DFT results

r2SCAN+rVV10 predicts that a surface Ge atom (bonded to 3 Ge, and to F of the adsorbate; 0.7 Å below the adsorbate-free surface's top heavy atom) beside intact adsorbed WF6 on clean Ge(100)-p(2×2) surface with asymmetric dimers (at a coverage of 0.78/nm²) (remark: partly dissociated, with a bond stretched by over 18%) has a d_Ge-Ge of 2.45 angstrom and a Ge–F bond length to the adsorbate of 1.90 angstrom.